Computed values

Sc3Rh4Al (space group R-3m, rhombohedral) / DFT (r2SCAN) / net magnetic moment μ: 0.00 μB/atom